We ran r2SCAN+rVV10 on orthorhombic Rb2CrTiS4 (No. 70) and found that its nearest neighbours (Ti–S) is 2.28 Å, its nearest neighbours (Cr–S) is 2.32 Å and its nearest neighbours (Rb–S) is 3.47 Å.

We ran r²SCAN on trigonal PbAc3Ga5O14 (No. 150) and found that its mean Bader basin volume (Pb) is 13.4 Å³, its mean Bader basin volume (Ga) is 8.6 Å³, its mean Bader basin volume (Ac) is 22.0 Å³ and its mean Bader basin volume (O) is 14.6 Å³.

We ran HSE06 on hexagonal Cs2ReH9 (No. 189) and found that its theoretical least direct gap is 6.02 eV, its theoretical band gap with spin-orbit coupling is 5.78 eV and its theoretical least direct gap with spin-orbit coupling is 5.86 eV.

We ran r2SCAN+rVV10 on LaAuS2 (C2/m) and found that its hydrostatic bulk modulus is 30.4 GPa.

When Mn5Ir (C2/m) is calculated with r²SCAN, the resistivity times mean free path along worst axis is 24.9 ×10⁻¹⁶ Ω m².

When tetragonal NiZnGe (No. 129) is calculated with r²SCAN, the mean interband ε2 from 800 to 2500 nm is 24.

When monoclinic Ru2GeP (No. 14) is calculated with r²SCAN, the absorption of a small sphere in water (400 to 700 nm) is 8.5 μm²/μm³ and the absorption of a small sphere in water (700 to 1350 nm) is 4.1 μm²/μm³.

When orthorhombic Y4RhCu3 (No. 25) is calculated with r²SCAN, the absorption of a small sphere in water (400 to 700 nm) is 23 μm²/μm³ and the absorption of a small sphere in water (700 to 1350 nm) is 5.7 μm²/μm³.